Calculated properties

[DFT (LDA)] B3 Ga1 N4 in #215: formation energy = -1.1 eV per atom
[hybrid DFT (HSE06)] Cs2 O4 Te1 in #139: formation energy = -1.3 eV per atom
[DFT (LDA)] ordered NbS0.5Se1.5 in #156: formation energy = -1.0 eV per atom
[DFT (r2SCAN)] Au3 Sc2 Zn1 in #164: formation energy = -0.7 eV per atom
[DFT (r2SCAN)] CaCu2Ga3 in P6/mmm: formation energy = -0.3 eV per atom
[WC] Cd1 F6 Rb2 in #225: formation energy = -1.9 eV per atom
[BEEF-vdW] B5N3AsP in Amm2 (remark: doubtful: it includes the strain energy of another functional's geometry): formation energy = -0.3 eV per atom
[MACE-MPA-0 (machine-learned potential)] As2 Ga2 In5 Sb5 in #160: formation energy = -0.2 eV per atom
[DFT-PBEsol] Bi1 Sb3 Se1 Te5 in #160 (remark: doubtful: it includes the strain energy of another functional's geometry): formation energy = -0.2 eV per atom
[DFT (LDA)] Al4 As2 N1 P1 in #160: formation energy = -0.5 eV per atom
[DFT-PBEsol] Se1 Te5 in #1: formation energy = 0.0 eV per atom
[WC] Cs1 F6 In1 Zr1 in #5 (remark: doubtful: it includes the strain energy of another functional's geometry): formation energy = -3.1 eV per atom
[hybrid DFT (HSE06)] Hf2 Sb1 Ti1 in #123 (remark: doubtful: it includes the strain energy of another functional's geometry): formation energy = -0.4 eV per atom
[DFT-PBEsol] ZnSnS2 in C2/m: formation energy = -0.5 eV per atom
[TM] ordered Hf0.25Zr0.75S0.25Se1.75 in #156 (remark: doubtful: it includes the strain energy of another functional's geometry): formation energy = -1.4 eV per atom
[rev-vdW-DF2] Pd3 Ti2 in #12 (remark: doubtful: it includes the strain energy of another functional's geometry): formation energy = -0.6 eV per atom
[hybrid DFT (HSE06)] ZrHfN2 in R-3m: formation energy = -1.8 eV per atom
[DFT-PBEsol] Nb1 Ni2 in #191: formation energy = -0.2 eV per atom
[DFT (LDA)] Cu1 Ni5 in #123 (remark: doubtful: it includes the strain energy of another functional's geometry): formation energy = 0.0 eV per atom
[DFT (r2SCAN)] Ti3Ag2Ga in P4/mmm: formation energy = -0.1 eV per atom
[vdW-DF3-opt1] Ru4Al3Ge in Im-3m: formation energy = -0.6 eV per atom
[DFT (r2SCAN)] SrCd2O3 in Immm: formation energy = -1.8 eV per atom
[WC] Ge1 Ir1 Li1 Zr1 in #216: formation energy = -0.8 eV per atom
[DFT-PBEsol] Nb1 Ru2 Ta2 W1 in #65: formation energy = -0.3 eV per atom